Simulation summary

harmonic transition-state theory on RPBE//rev-vdW-DF2 predicts that the reaction Ru(C2H4)Cp(CO)2* → RuCp(CO)2* + C2H4* on Ru(0001) (remark: the barrier may be far too high, as the path may not begin at the reactant's lowest pose) has a log10 of the forward rate constant in s⁻¹ (200 °C) of 1.2, a log10 of the forward rate constant in s⁻¹ (300 °C) of 3.2, a log10 of the forward rate constant in s⁻¹ (400 °C) of 4.5 and a log10 of the backward rate constant in s⁻¹ (300 °C, per site at unit coverages) of -0.4.
harmonic transition-state theory on r2SCAN+rVV10//rev-vdW-DF2 gives the reaction PFO* → PO* + F* on Rh(111) (remark: the same calculation in rev-vdW-DF2 missed its lab check on barriers; the slab's lower magnetic state isn't used) a log10 of the forward rate constant in s⁻¹ (200 °C) of 3.2, a log10 of the forward rate constant in s⁻¹ (300 °C) of 5.0, a log10 of the forward rate constant in s⁻¹ (400 °C) of 6.2 and a log10 of the backward rate constant in s⁻¹ (300 °C, per site at unit coverages) of 6.9.
harmonic transition-state theory on optB88-vdW//rev-vdW-DF2 predicts that the elementary step Ti(HBr)NBr* → TiNBr* + HBr* on TiN(100) with mixed N/Ti termination (remark: the same calculation in rev-vdW-DF2 missed its lab check on barriers; freeing the products takes more than this barrier; the barrier may be far too high, as the path may not begin at the reactant's lowest pose; only an estimate, as no saddle converged; a reactant or product has no intact minimum) has a log10 of the forward rate constant in s⁻¹ (200 °C) of 9.9, a log10 of the forward rate constant in s⁻¹ (300 °C) of 10.3 and a log10 of the forward rate constant in s⁻¹ (400 °C) of 10.6.
harmonic transition-state theory on optB88-vdW//rev-vdW-DF2 predicts that the loss of one H atom from adsorbed C2H5 to the Al/Co-terminated CoAl(110) surface, leaving C2H4* and H* (remark: the same calculation in rev-vdW-DF2 missed its lab check on barriers) has a log10 of the forward rate constant in s⁻¹ (200 °C) of 10.2, a log10 of the forward rate constant in s⁻¹ (300 °C) of 10.5, a log10 of the forward rate constant in s⁻¹ (400 °C) of 10.8 and a log10 of the backward rate constant in s⁻¹ (300 °C, per site at unit coverages) of 4.8.
harmonic transition-state theory on optB88-vdW//rev-vdW-DF2 predicts that CH3NH2* → CH3* + NH2* on Si-terminated tetragonal MoSi2(112) (remark: the same calculation in rev-vdW-DF2 missed its lab check on barriers) has a log10 of the forward rate constant in s⁻¹ (200 °C) of -3.1, a log10 of the forward rate constant in s⁻¹ (300 °C) of -0.3, a log10 of the forward rate constant in s⁻¹ (400 °C) of 1.7, a log10 of the backward rate constant in s⁻¹ (300 °C, per site at unit coverages) of -13.0 and a log10 of the reaction probability per collision from the gas (300 °C) of -6.7.
harmonic transition-state theory on rev-vdW-DF2 gives the reaction Mo((CH3)3CN)2(N(CH3)2)2* → Mo((CH3)3CN)2(N(CH3)2)* + N(CH3)2* on Mo(110) precovered with 9.1 NH per nm² (1.75 nm² cell) (remark: this method missed its lab check on clean surfaces' barriers; it may split as it lands; the layer rearranges into a higher form than its reference, and a lower one may exist; may be too fast, as any rise to the separated fragments isn't counted) a log10 of the forward rate constant in s⁻¹ (200 °C) of -2.5, a log10 of the forward rate constant in s⁻¹ (300 °C) of -1.0 and a log10 of the forward rate constant in s⁻¹ (400 °C) of 0.1.
harmonic transition-state theory on RPBE//rev-vdW-DF2 predicts that SiCl2F2(ads) → SiClF2(ads) + Cl(ads) on Si-terminated PtSi(011) (axes b < a < c) (remark: the reactant is unbound in this method, so this means little) has a log10 of the forward rate constant in s⁻¹ (200 °C) of 4.9, a log10 of the forward rate constant in s⁻¹ (300 °C) of 6.2 and a log10 of the forward rate constant in s⁻¹ (400 °C) of 7.1.
harmonic transition-state theory on RPBE//rev-vdW-DF2 predicts that the CH3N(CH)NH2* fragmentation step giving CH3NCH* + NH2* on an Co(0001) slab has a log10 of the forward rate constant in s⁻¹ (200 °C) of 9.7, a log10 of the forward rate constant in s⁻¹ (300 °C) of 10.4, a log10 of the forward rate constant in s⁻¹ (400 °C) of 10.9 and a log10 of the backward rate constant in s⁻¹ (300 °C, per site at unit coverages) of -5.0.